Calculated properties

compound, case, method, remark, result
free pair of neutral scandium and iodine atoms, "lowest electronic state found, head-on collision, vs. center-of-mass energy", scalar-relativistic LDA, not checked against measurements, minimum internuclear distance at a collision energy of 1 eV 1.917 Å; minimum internuclear distance at a collision energy of 3 eV 1.847 Å; minimum internuclear distance at a collision energy of 10 eV 1.685 Å; minimum internuclear distance at a collision energy of 30 eV 1.457 Å; minimum internuclear distance at a collision energy of 100 eV 1.149 Å; minimum internuclear distance at a collision energy of 300 eV 0.866 Å
free pair of neutral aluminum and antimony atoms, "lowest electronic state found, head-on collision, vs. center-of-mass energy", scalar-relativistic CCSD(T), not checked against measurements; the basis may hold a barely bound electron too tightly, minimum internuclear distance at a collision energy of 3000 eV 0.3649 Å
free pair of neutral selenium and lutetium atoms, "lowest electronic state found, head-on collision, vs. center-of-mass energy", scalar-relativistic PBE0, not checked against measurements, minimum internuclear distance at a collision energy of 1 eV 1.834 Å; minimum internuclear distance at a collision energy of 3 eV 1.773 Å; minimum internuclear distance at a collision energy of 10 eV 1.631 Å; minimum internuclear distance at a collision energy of 30 eV 1.419 Å; minimum internuclear distance at a collision energy of 100 eV 1.142 Å; minimum internuclear distance at a collision energy of 300 eV 0.901 Å
free pair of neutral gallium and barium atoms, "lowest electronic state found, head-on collision, vs. center-of-mass energy", scalar-relativistic Hartree-Fock, not checked against measurements, minimum internuclear distance at a collision energy of 1000 eV 0.661 Å; minimum internuclear distance at a collision energy of 3000 eV 0.4678 Å
free pair of neutral boron and calcium atoms, "lowest electronic state found, head-on collision, vs. center-of-mass energy", scalar-relativistic PBE0, not checked against measurements, minimum internuclear distance at a collision energy of 1 eV 1.748 Å; minimum internuclear distance at a collision energy of 3 eV 1.568 Å; minimum internuclear distance at a collision energy of 10 eV 1.230 Å; minimum internuclear distance at a collision energy of 30 eV 0.969 Å; minimum internuclear distance at a collision energy of 100 eV 0.724 Å; minimum internuclear distance at a collision energy of 300 eV 0.4935 Å
free pair of neutral vanadium and platinum atoms, "lowest electronic state found, head-on collision, vs. center-of-mass energy", scalar-relativistic PBE0, "not checked against measurements; lacks spin-orbit coupling, which matters here", minimum internuclear distance at a collision energy of 1 eV 1.670 Å; minimum internuclear distance at a collision energy of 3 eV 1.608 Å; minimum internuclear distance at a collision energy of 10 eV 1.475 Å; minimum internuclear distance at a collision energy of 30 eV 1.299 Å; minimum internuclear distance at a collision energy of 100 eV 1.071 Å
free pair of neutral rhodium and lanthanum atoms, "lowest electronic state found, head-on collision, vs. center-of-mass energy", scalar-relativistic MP2, "not checked against measurements; less sure, as one determinant describes the pair poorly; far from CCSD(T), as second order isn't enough", minimum internuclear distance at a collision energy of 1 eV 1.670 Å; minimum internuclear distance at a collision energy of 3 eV 1.636 Å; minimum internuclear distance at a collision energy of 10 eV 1.546 Å
free pair of neutral titanium and molybdenum atoms, "lowest electronic state found, head-on collision, vs. center-of-mass energy", scalar-relativistic ωB97M-V, not checked against measurements, minimum internuclear distance at a collision energy of 1000 eV 0.580 Å; minimum internuclear distance at a collision energy of 3000 eV 0.3991 Å
free pair of neutral rhenium and gold atoms, "lowest electronic state found, head-on collision, vs. center-of-mass energy", scalar-relativistic LDA, "not checked against measurements; lacks spin-orbit coupling, which matters here", minimum internuclear distance at a collision energy of 1 eV 1.935 Å; minimum internuclear distance at a collision energy of 3 eV 1.860 Å; minimum internuclear distance at a collision energy of 10 eV 1.702 Å; minimum internuclear distance at a collision energy of 30 eV 1.494 Å; minimum internuclear distance at a collision energy of 100 eV 1.240 Å; minimum internuclear distance at a collision energy of 300 eV 1.010 Å
free pair of neutral fluorine and tantalum atoms, "lowest electronic state found, head-on collision, vs. center-of-mass energy", scalar-relativistic Hartree-Fock, not checked against measurements, minimum internuclear distance at a collision energy of 300 eV 0.694 Å; minimum internuclear distance at a collision energy of 1000 eV 0.4926 Å; minimum internuclear distance at a collision energy of 3000 eV 0.3367 Å
an isolated pair of neutral Li and Au atoms, "lowest electronic state found, head-on collision, by centre-of-mass energy", scalar-relativistic Hartree-Fock, not checked against measurements, minimum internuclear distance at a collision energy of 1000 eV 0.3585 Å; minimum internuclear distance at a collision energy of 3000 eV 0.2239 Å
an isolated pair of neutral Au and Bi atoms, "lowest electronic state found, head-on collision, by centre-of-mass energy", scalar-relativistic MP2, not checked against measurements, minimum internuclear distance at a collision energy of 300 eV 1.072 Å
free pair of neutral carbon and titanium atoms, "lowest electronic state found, head-on collision, vs. center-of-mass energy", scalar-relativistic MP2, not checked against measurements, minimum internuclear distance at a collision energy of 1000 eV 0.3261 Å; minimum internuclear distance at a collision energy of 3000 eV 0.1984 Å
an isolated pair of neutral Mn and Re atoms, "lowest electronic state found, head-on collision, by centre-of-mass energy", scalar-relativistic MP2, "not checked against measurements; lacks spin-orbit coupling, which matters here; far from CCSD(T), as second order isn't enough", minimum internuclear distance at a collision energy of 10 eV 1.379 Å; minimum internuclear distance at a collision energy of 30 eV 1.247 Å
an isolated pair of neutral H and He atoms, "lowest electronic state found, head-on collision, by centre-of-mass energy", scalar-relativistic ωB97M-V, not checked against measurements; a point of its curve is missing, minimum internuclear distance at a collision energy of 30 eV 0.2839 Å
an isolated pair of neutral Cu and Ge atoms, "lowest electronic state found, head-on collision, by centre-of-mass energy", scalar-relativistic MP2, not checked against measurements, minimum internuclear distance at a collision energy of 1 eV 1.687 Å; minimum internuclear distance at a collision energy of 3 eV 1.603 Å; minimum internuclear distance at a collision energy of 10 eV 1.436 Å; minimum internuclear distance at a collision energy of 30 eV 1.229 Å; minimum internuclear distance at a collision energy of 100 eV 0.994 Å; minimum internuclear distance at a collision energy of 300 eV 0.786 Å